Crystal  Space group  Theory  Bulk modulus [GPa]
BaNi4O8  R-3m  r²SCAN+U+rVV10  101
Ce3Th4O14  C2/m  r2SCAN  195